Simulation summary

When the (001) face of VO2(B) in No. 12 (12.3 Å film) is calculated with revPBE, the net moment is 0.33 μB per atom.

When a 2D sheet of S1 Se1 Ta1 in No. 186 (2 layers) is calculated with DFT-LDA, the density of states within about 0.2 eV of the Fermi level is 0.809 states/eV per atom.

We ran r2SCAN meta-GGA on Pd1 Pt3 Si4 in No. 6 and found that its density of states within about 0.4 eV of the Fermi level is 0.249 states/eV per atom.

We ran DFT-LDA on the (001) surface of rock-salt ZrN in Fm-3m (4.6 Å film) (remark: doubtful: it includes the strain energy of another functional's geometry) and found that its surface energy is 1.86 J/m².